Simulation summary

| Compound | Symmetry | System | Theory | Remark | Result | lab value |
|---|---|---|---|---|---|---|
| Sc3MoN4 | No. 13 | - | DFT-PBEsol | without LO-TO splitting | top zone-centre optical mode 636 cm-1 | - |
| Rh2Ge | - | (100) surface slab, thickness ≈ 11 Å | DFT-PBEsol | - | electronic density of states near the Fermi level (within about 0.2 eV) 0.886 states/eV per atom | - |
| Ti8Ta | No. 139 | (110) surface, film thickness 18.4 Å | optPBE-vdW | doubtful: it includes the strain energy of another functional's geometry | surface energy 1.69 J/m^2 | - |
| Rb2NaLaF6 | I4/m | - | DFT-r2SCAN | - | electron band mass 0.52 m_e | - |
| ScPdGa4 | No. 11 | Zn_Ga (5-fold site), 1 out of 16 | DFT-HSE06 | - | substitution energy E_sub 0.14 eV | - |
| Cu2SiSe3 | No. 44 | As_Se (next to 3 Cu and 1 Si), 1 out of 15 | DFT-HSE06 | - | substitution energy E_sub 1.48 eV | - |
| La2PtAl | R3m | - | DFT-HSE06 | - | electronic density of states near the Fermi level (within about 0.4 eV) 0.667 states/eV per atom | - |
| CaHOF | Pmn21 | (010) surface, 11.1 Å film | HISS | - | computed band-gap energy 7.51 eV | - |
| MnP-type rhodium monoarsenide | - | (100) surface, film thickness 14.1 Å | r2SCAN+rVV10 | doubtful: it includes the strain energy of another functional's geometry | surface energy 1.87 J/m^2 | - |
| Cs2AgGaCl6 | No. 225 | (110) surface, film thickness 14.3 Å | DFT (LDA) | doubtful: it includes the strain energy of another functional's geometry | surface energy 0.29 J/m^2 | - |
| Ag4Sn | No. 87 | (101) surface, film thickness 10.6 Å | DFT (LDA) | - | work function φ 4.57 eV | - |
| MgAg2Zn | No. 225 | Au_Mg, 1 out of 8 | PBEsol+SOC | - | electronic density of states near the Fermi level (within about 0.4 eV) 0.280 states/eV per atom | - |
| Y4SnTe4 | No. 12 | (010) surface, film thickness 6.4 Å | DFT-PBEsol | - | surface energy 0.90 J/m^2 | - |
| SnGe4S4Te | R3m | (11-20) surface, 7.8 Å film | DFT-PBEsol | - | ionisation energy 4.85 eV | - |
| LaCoC | No. 14 | (001) surface, film thickness 11.1 Å | OFR2 | - | electronic density of states near the Fermi level (within about 0.2 eV) 0.700 states/eV per atom | - |
| BaMg6Al2 | No. 123 | Au_Mg (14-fold site), x_Au = 2.08% | DFT-r2SCAN | - | length of lattice vector a 4.813 Å; c lattice constant 9.698 Å; ⟨d_NN⟩ (dopant site, 14-fold coordination) 3.194 Å; relative change in volume per atom -0.979 % | - |
| La2Rh3Al | R-3m | neutral Al-on-Rh antisite, 24-atom cell, from the pure elements | DFT-HSE06 | doubtful: it includes the strain energy of another functional's geometry | formation energy 1.56 eV | - |
| Ti2W3N5 | No. 187 | - | SCAN+rVV10 | - | electronic density of states near the Fermi level (within about 0.4 eV) 0.280 states/eV per atom | - |
| Ti5Mo3Al4N4 | No. 156 | Ga_Al (site 3 of 4), x_Ga = 25% | MS2 | - | electronic density of states near the Fermi level (within about 0.4 eV) 0.533 states/eV per atom | - |
| Sc2MoGa5 | I4mm | - | r2SCAN+SOC | - | electronic density of states near the Fermi level (within about 0.2 eV) 0.413 states/eV per atom | - |
| ScGaN2 | No. 166 | - | DFT-HSE06 | - | computed direct gap E_g,dir 4.219 eV | - |
| RuFeIr3 | - | (001) film, about 10 Å thick (on the ordered crystal's own axes), with Pd for the outermost Ir | DFT-r2SCAN | doubtful | magnetic moment per atom 0.29 μ_B/atom | - |
| Ti3AuH3 | No. 223 | V_Au⁰, 28 atoms/cell | v2-sregTM | - | electronic density of states near the Fermi level (within about 0.4 eV) 0.693 states/eV per atom | - |
| Ca2SnO4 (dicalcium stannate) | No. 55 | - | HISS | - | computed largest gap near E_F 5.374 eV; computed energy gap between occupied and unoccupied states 5.374 eV | band gap = 5.05 eV |